formula  space group  theory  result
CuZn₇  No. 166  DFT-PBEsol  density 7.951 g/cm³; mean NN distance 2.651 angstrom; a 5.419 angstrom; c-axis length 12.84 angstrom; mean distance d_avg of the 12 nearest atoms from the Cu site 2.680 angstrom
Cr4ZrSe8  P-3m1  DFT-PBEsol  density 6.123 g/cm³; mean NN distance 2.512 angstrom; a 7.093 angstrom; c-axis length 5.795 angstrom; mean distance d_avg of the 8 nearest atoms from the Zr site 2.729 angstrom
Nb₆AlPb  No. 200  DFT-HSE06  electronic DOS in a window of about ±0.2 eV centered on the Fermi energy 0.829 states/eV per atom
ordered Si₀.₅Sn₀.₅  No. 186  DFT-r2SCAN  median of the optical transition energies 3.417 eV; energy per atom referenced to the P3m1 structure 2.76 meV atom⁻¹